caesium silver bismuth iodide (Cs2AgBiI6) (I4/m) / r2SCAN+rVV10 / magnetization M: 0.00 μB per atom
EuH4Sr (P21/m) / r2SCAN+rVV10 / heat of formation: -0.69 eV per atom
Hf2O6RbSc (P-3m1) / r2SCAN+rVV10 / atomic volume: 12.7 A^3/atom
InMn2Pd2Rh2Sn (R-3m) / r2SCAN meta-GGA (remark: the magnetic order is undecided) / magnetization M: 0.00 μB per atom
RbGeCl3 (R3m) / r2SCAN+rVV10 / magnetization M: 0.00 μB per atom
AlCuMg2Se4 (Pmn21) / r2SCAN meta-GGA / atomic volume: 23.9 A^3/atom
Br6ReV (P-31m) / r2SCAN+U / magnetization M: 0.00 μB per atom
BaO5Ra4 (P63/mmc) / r2SCAN meta-GGA / magnetization M: 0.00 μB per atom
KMn2P2 (I4/mmm) / r2SCAN meta-GGA / theoretical density: 3.35 g cm⁻³ / cohesion energy: 3.49 eV per atom / density of states at the Fermi level: 0.334 per eV per atom
CoI4K2 (P21/m) / r2SCAN+rVV10 / calculated smallest direct gap: 1.85 eV
La3Pd5Si (Imma) / r2SCAN meta-GGA / magnetization M: 0.00 μB per atom
Mg2HgF6 (P-31m) / HSE06 hybrid DFT / calculated band gap: 5.00 eV
ordered W0.5Mo0.5Te2 (Pmn21) / r2SCAN meta-GGA / atomic volume: 27.7 A^3/atom
Ca3Mn3O12Sr2 (I4mm) / r2SCAN meta-GGA (remark: the magnetic order is undecided) / magnetization M: 0.35 μB per atom
Bi2CsCuS4 (P-3m1) / r2SCAN+rVV10 / calculated band gap: 1.28 eV
BiCaIO2 (P21/m) / r2SCAN+rVV10 / atomic volume: 22.7 A^3/atom